DFT results

According to WC, As1 N1 Ni2 Sb1 Sr2 (space group P1) (remark: doubtful: it includes the strain energy of another functional's geometry) has an energy of mixing ΔE_mix (reference states: Sr2Ni2As2N and Sr2Ni2Sb2N, both in space group C2/m) of 17.64 meV/atom.